r²SCAN gives hexagonal Ga3Sc10Te3 (P-62m, hexagonal) a total magnetic moment per atom of 0.0 μ_B/atom.
r²SCAN predicts that orthorhombic CuFe2Sc6 (Immm, orthorhombic) has a total magnetic moment per atom of 0.1 μ_B/atom.
r2SCAN+U gives monoclinic CeMnO4Rb2 (P2/m, monoclinic) a total magnetic moment per atom of 0.0 μ_B/atom.
r2SCAN+U predicts that trigonal I6KPu2 (P-31m, trigonal) has a total magnetic moment per atom of 1.2 μ_B/atom.
r2SCAN+U gives orthorhombic CeCl6Cs2In (Pmmn, orthorhombic) a total magnetic moment per atom of 0.1 μ_B/atom.
r2SCAN+rVV10 gives orthorhombic Cs2MnS4Ta (Fddd, orthorhombic) a total magnetic moment per atom of 0.5 μ_B/atom.
r2SCAN+U+rVV10 predicts that trigonal ordered NiI0.5Br1.5 (P-3m1, trigonal) has a total magnetic moment per atom of 0.0 μ_B/atom.
r²SCAN predicts that BaMnPuO6 (P-31c) has a total magnetic moment per atom of 0.6 μ_B/atom.
r2SCAN+rVV10 predicts that orthorhombic EuHgS4Sn (Ama2, orthorhombic) has a total magnetic moment per atom of 0.0 μ_B/atom.
r²SCAN predicts that rhombohedral Pd2Ti3Zn2 (R-3m, rhombohedral) has a total magnetic moment per atom of 0.0 μ_B/atom.
r²SCAN predicts that orthorhombic CuLa6Zn5 (Immm, orthorhombic) has a total magnetic moment per atom of 0.0 μ_B/atom.
r²SCAN predicts that Sr3VO6 (Cmc21) has a total magnetic moment per atom of 0.0 μ_B/atom.
r²SCAN predicts that orthorhombic BCr (Pnma, orthorhombic) has a total magnetic moment per atom of 0.0 μ_B/atom.
r²SCAN predicts that triclinic O5PdSrV (P-1, triclinic) has a total magnetic moment per atom of 0.0 μ_B/atom.
r2SCAN+rVV10 predicts that trigonal Se2Y3 (P-3m1, trigonal) has a total magnetic moment per atom of 0.2 μ_B/atom.
r²SCAN gives orthorhombic Al2Au3Mn (Cmmm, orthorhombic) a total magnetic moment per atom of 0.0 μ_B/atom.
r²SCAN predicts that Ac3NpN4 (Pmn21) has a total magnetic moment per atom of 0.0 μ_B/atom.
r2SCAN+U predicts that triclinic CrH2LiO10P2V (P1, triclinic) has a total magnetic moment per atom of 0.2 μ_B/atom.
r2SCAN+U+rVV10 gives triclinic AgCl8Co2Cs (P1, triclinic) a total magnetic moment per atom of 0.0 μ_B/atom.
r2SCAN+rVV10 gives trigonal At2Gd2Sn (P-3m1, trigonal) a total magnetic moment per atom of 0.0 μ_B/atom.
r²SCAN predicts that orthorhombic B7Co4V3 (Cmcm, orthorhombic) has a total magnetic moment per atom of 0.2 μ_B/atom.
r2SCAN+rVV10 gives monoclinic LiSe6Tl3U2 (C2/m, monoclinic) a total magnetic moment per atom of 0.3 μ_B/atom.
r²SCAN predicts that hexagonal CoS6Ti3 (P6_322, hexagonal) has a total magnetic moment per atom of 0.1 μ_B/atom. As measured, CoS6Ti3 (phase not stated) has a saturation moment per atom of 0.05 μB (saturation moment, per intercalated metal atom).
r²SCAN gives tetragonal CoMnRh6 (P4/mmm, tetragonal) a total magnetic moment per atom of 0.0 μ_B/atom.
r2SCAN+rVV10 predicts that trigonal BrGd2IP (P3m1, trigonal) has a total magnetic moment per atom of 0.0 μ_B/atom.
r²SCAN predicts that tetragonal AuCTi2V (P4/mmm, tetragonal) has a total magnetic moment per atom of 0.0 μ_B/atom.
r²SCAN predicts that hexagonal Sc3Sn (P6_3/mmc, hexagonal) has a total magnetic moment per atom of 0.6 μ_B/atom.
r²SCAN predicts that Fe3Co (Pmma) has a total magnetic moment per atom of 2.5 μ_B/atom. In experiments on Fe3Co (phase not stated), the saturation moment per atom is 2.5 μB (approximate peak value of Fe-Co alloys near this composition).
r2SCAN+U predicts that monoclinic CeLiO2 (P2_1/c, monoclinic) has a total magnetic moment per atom of 0.2 μ_B/atom.
r²SCAN predicts that rhombohedral AgNi8Sc3 (R3m, rhombohedral) has a total magnetic moment per atom of 0.0 μ_B/atom.
r2SCAN+rVV10 predicts that Rb2Pt3USe6 (Fmmm) has a total magnetic moment per atom of 0.2 μ_B/atom.
r2SCAN+U+rVV10 predicts that tetragonal Br2FKMn (P4/mmm, tetragonal) has a total magnetic moment per atom of 0.0 μ_B/atom.